compound & symmetry & functional & average K Bader charge [e] & average Mn Bader charge [e] & average Se Bader charge [e] \\
\hline
Mn$_3$K$_2$Se$_4$ & #72 & r2SCAN+rVV10 & 0.83 & 1.02 & -1.18 \\